Simulation summary

Compound; Symmetry; Method; Result
hexagonal PbSe; P6₃/mmc; r2SCAN+rVV10 shifted to the HSE06 gap; "calculated absorption onset energy minus bandgap 0.02 eV; photon energy at which the direct absorption coefficient reaches 10 μm⁻¹ 2.10 eV; ideal PCE at 0.5 μm absorber thickness (direct transitions only) 29.4 %"
VNi5Zn4; P4/mmm; r2SCAN meta-GGA; "electric field gradient (EFG) V_zz at vanadium nuclei 1.52 ×10²¹ V/m²; EFG asymmetry (V) 0.00; unsigned quadrupole coupling constant (QCC) of V 1.92 MHz; highest nuclear quadrupole resonance frequency of vanadium 0.411 MHz"
cubic Ra₂AmIrO₆; Fm3̄m; r2SCAN meta-GGA; "unsigned on-site spin magnetic moment (Am, w/ SOC) 4.73 μB; unsigned on-site spin magnetic moment (Ir, w/ SOC) 0.55 μB; net μ_spin (SOC) 3.96 μB per formula unit"
Cs3AlGe2O7; C2/c; r2SCAN shifted to the HSE06 gap; "photon energy at which the direct absorption coefficient reaches 1 μm⁻¹ 5.62 eV; calculated absorption onset energy minus bandgap 0.32 eV; photon energy at which the direct absorption coefficient reaches 10 μm⁻¹ 6.77 eV; linear absorption coefficient (direct transitions, 589 nm) 0.00 per μm; ideal PCE at 0.5 μm absorber thickness (direct transitions only) 0.0 %"
monoclinic Na₃Tm₂SbTe₆; C2/m; r2SCAN+rVV10; "n-type DOS effective mass 2.6 m₀; N_C (300 K) 1e+20 cm^-3; ΔE to next CB 0.01 eV; effective mass (holes) 0.90 m₀; effective hole mass for density of states calculations 3.1 m₀; N_V (300 K) 1.3e+20 cm^-3"
monoclinic Co₃NiAs₄; Pm; r2SCAN meta-GGA; cell volume per atom 13.5 Å³ per atom
rhombohedral PaOAt₂; R3m; r2SCAN+rVV10; site-resolved magnetic moment (Pa) 0.66 μB
hexagonal MoGaAl₄; P6₃22; r2SCAN meta-GGA; "average QTAIM charge of Mo -1.45 e; average QTAIM charge of Ga -0.76 e; average QTAIM charge of Al 0.55 e"
LaAuGaAl2; Imm2; r2SCAN meta-GGA; "La 5d PDOS per atom integrated over occupied states 2.2; centre of gravity of the occupied La 5d states with respect to the Fermi energy -2.29 eV; La 4f PDOS per atom integrated over occupied states 0.2; centre of gravity of the occupied La 4f states with respect to the Fermi energy -1.67 eV; Au 5d PDOS per atom integrated over occupied states 9.5; centre of gravity of the occupied Au 5d states with respect to the Fermi energy -5.60 eV"
Sc2Pt4AlSn; Amm2; r2SCAN meta-GGA; electronic density of states at the Fermi level N(E_F) 0.31 per eV per atom
CrFeAl4; P4/mmm; r2SCAN meta-GGA; "mean Cr Bader volume 16.9 Å³; mean Fe Bader volume 21.3 Å³; mean Al Bader volume 10.4 Å³"
monoclinic Co₃(AsO₄)₂; P2₁/c; r2SCAN+U; "mean Co Bader volume 10.0 Å³; mean As Bader volume 7.6 Å³; mean O Bader volume 13.7 Å³"